Computed values

Compound  Symmetry  Theory  Remark  Result
indium aluminum nitride (InAl2N3)  Cc  r2SCAN meta-GGA  signs depend on the cell's orientation  piezoelectric polarisation per unit strain, e31 0.29 C/m²; piezoelectric polarisation per unit strain, e32 0.31 C/m²; piezoelectric polarisation per unit strain, e33 -0.68 C/m²; piezoelectric polarisation per unit strain, e35 -0.03 C/m²
hilgenstockite (tetracalcium phosphate)  -  r2SCAN meta-GGA  signs depend on the cell's orientation  piezoelectric polarisation per unit strain, e14 0.07 C/m²; piezoelectric polarisation per unit strain, e16 -0.17 C/m²; piezoelectric polarisation per unit strain, e21 -0.14 C/m²; piezoelectric polarisation per unit strain, e22 0.03 C/m²; piezoelectric polarisation per unit strain, e23 0.00 C/m²; piezoelectric polarisation per unit strain, e25 -0.05 C/m²
Mg1 Se1 Te1 Zn1  R3m  r2SCAN+rVV10 and r2SCAN  signs depend on the cell's orientation  piezoelectric polarisation per unit strain, e15 0.05 C/m²; piezoelectric polarisation per unit strain, e22 0.09 C/m²; piezoelectric polarisation per unit strain, e31 0.08 C/m²; piezoelectric polarisation per unit strain, e33 -0.17 C/m²
cobalt manganese selenide (CoMnSe2)  P-4m2  r2SCAN+U+rVV10 and HSE06  signs depend on the cell's orientation  piezoelectric polarisation per unit strain, e15 0.17 C/m²; piezoelectric polarisation per unit strain, e31 0.18 C/m²
As2S5 (arsenic pentasulfide)  Fdd2  r2SCAN+rVV10 and r2SCAN  signs depend on the cell's orientation  piezoelectric polarisation per unit strain, e15 -0.15 C/m²; piezoelectric polarisation per unit strain, e24 0.15 C/m²; piezoelectric polarisation per unit strain, e31 -0.17 C/m²; piezoelectric polarisation per unit strain, e32 -0.01 C/m²; piezoelectric polarisation per unit strain, e33 0.03 C/m²
CdSeO4 (cadmium selenate)  Pmn21  r2SCAN meta-GGA  signs depend on the cell's orientation  piezoelectric polarisation per unit strain, e15 -0.36 C/m²; piezoelectric polarisation per unit strain, e24 -0.09 C/m²; piezoelectric polarisation per unit strain, e31 -0.67 C/m²; piezoelectric polarisation per unit strain, e32 0.65 C/m²; piezoelectric polarisation per unit strain, e33 0.86 C/m²
Ba1 Ge1 O4 Pb1  P212121  r2SCAN meta-GGA  signs depend on the cell's orientation  piezoelectric polarisation per unit strain, e14 0.08 C/m²; piezoelectric polarisation per unit strain, e25 0.00 C/m²; piezoelectric polarisation per unit strain, e36 0.17 C/m²
As1 Mg2 P3 Si2  C2  r2SCAN meta-GGA  signs depend on the cell's orientation  piezoelectric polarisation per unit strain, e34 -0.15 C/m²; piezoelectric polarisation per unit strain, e36 -0.03 C/m²